Compound & Symmetry & Method & Net moment [μB/atom] \\
\hline
PtCoMnMg & F$\bar{4}$3m & DFT (LDA) & 1.02 \\